Calculated properties

rev-vdW-DF2 gives WMo<sub>3</sub>O<sub>12</sub> (tungsten molybdenum oxide) (No. 6) (-1.2% strain applied along the [100] axis) a harmonic mean of the directional hole effective masses of 1.732 m0, a strain energy E<sub>s</sub> of 1.164 meV per atom and a uniaxial tensile stress (negative in compression) of -2.328 GPa.

HSE06@PBE predicts that Sr2NbInO6 (Fm-3m) has a computed band gap of 5.63 eV.

PBEsol predicts that GeSc2S4 (I-4m2) has a ΔH<sub>f</sub> of -1.43 eV per atom.

HSE06 predicts that La<sub>2</sub>PbSnO<sub>6</sub> (lanthanum lead tin oxide) (No. 148) (biaxially strained by -1% in the (0001) plane) has a computed E<sub>g</sub> (direct) of 4.125 eV.

PBEsol+U gives LaZnTl intermetallic (No. 194) a computed band gap of 0.00 eV.

PBEsol gives HfTi<sub>2</sub>IrSi<sub>4</sub> (hafnium titanium iridium silicide) (No. 6) (biaxially strained by -1.5% in the (001) plane) a computed band gap of 0.00 eV.

PBEsol gives CdSe (cadmium selenide) (No. 194) (lattice parameters set to CdS values) an average nearest-neighbor distance of 2.720 Å and a mean distance d<sub>avg</sub> of the 6 nearest atoms from the Se site of 2.720 Å.

HSE06@PBE predicts that SnGeSe<sub>2</sub> (No. 26) (+2% strain applied along the [100] axis) has a computed E<sub>g</sub> (direct) of 1.083 eV.

r2SCAN predicts that HfZr2TiO8 (I-42m) (-3% uniaxial strain along [100]) has an effective mass of electrons of 3.10 m0.

rSCAN predicts that Cu3Co (Pmm2) (remark: doubtful: it includes the strain energy of another functional's geometry) has a ΔH<sub>f</sub> of 0.13 eV per atom.

revTPSS gives VAs2 (P6222) (on the lattice of VSi2) a computed band gap of 0.00 eV.

PBE gives Cs<sub>3</sub>Sb<sub>2</sub>I<sub>9</sub> (No. 164) (biaxially strained by +2.4% in the (0001) plane) a computed E<sub>g</sub> (direct) of 1.551 eV.

As measured, ScAlO3 (perovskite, Pnma) has a shear modulus of 140 GPa (isotropic aggregate). SevenNet-l3i5 (machine-learned potential) gives ScAlO<sub>3</sub> (scandium aluminum oxide) (No. 146) a polycrystalline shear modulus in the Voigt-Reuss-Hill approximation of 89.22 GPa, a Hill-averaged Young's modulus of 225.8 GPa, a C<sub>11</sub> of 349.9 GPa, a C<sub>12</sub> of 131.1 GPa, a C<sub>13</sub> of 65.13 GPa and a C<sub>33</sub> of 255.5 GPa.

PBEsol predicts that InGaPSb (No. 160) (biaxially strained by +0.75% in the (0001) plane) has a strain perpendicular to the (0001) plane of -0.383 %.

PBEsol predicts that NaLi<sub>5</sub>P<sub>2</sub> (sodium lithium phosphide) (No. 156) (biaxially strained by +2% in the (0001) plane) has a lowest optical phonon frequency at Γ (imaginary shown as negative) of 107.8 cm^-1, an orientationally averaged electronic relative permittivity ε<sub>r</sub>,∞ of 6.949 and a zero-frequency electronic refractive index (directional average) of 2.636.

r2SCAN gives ScTi<sub>2</sub>V intermetallic (No. 25) (lattice parameters set to ScHf<sub>2</sub>V values) (remark: doubtful) a total magnetic moment per atom of 0.36 Bohr magnetons per atom.

PET-OMat-S (machine-learned potential) gives KMgSb (potassium magnesium antimonide) (No. 129) a ΔH<sub>f</sub> of -0.58 eV per atom.

PBEsol gives CsInCl<sub>2</sub> (cesium indium chloride) (No. 63) a lowest optical phonon frequency at Γ (imaginary shown as negative) of -54.66 cm^-1.

rev-vdW-DF2 predicts that Ga<sub>3</sub>B<sub>3</sub>N<sub>5</sub>As (No. 156) (biaxially strained by +0.75% in the (0001) plane) has a computed band gap of 0.00 eV.

PBE predicts that TiNbO4 (P-4m2) has a ρ<sub>calc</sub> of 5.386 g/cm3, an average nearest-neighbor distance of 1.961 Å, an a-axis length of 3.476 Å, a cell length c of 5.227 Å and a mean distance d<sub>avg</sub> of the 4 nearest atoms from the Ti site of 1.966 Å.

rev-vdW-DF2 gives In3As2Sb (Imm2) a mean atomic volume of 31.9 Å³ per atom.

PBEsol+D3(BJ) gives H<sub>2</sub>SeO<sub>3</sub> (No. 1) (under 4 GPa) a mean atomic volume of 8.8 Å³ per atom.

PBEsol gives Ca3AsPO8 (R3m) (+1% uniaxial strain along [11-20]) a mean atomic volume of 12.0 Å³ per atom.

PBE gives TiPtSSe3 (P3m1) (remark: doubtful: it includes the strain energy of another functional's geometry) a ΔH<sub>f</sub> of -0.77 eV per atom.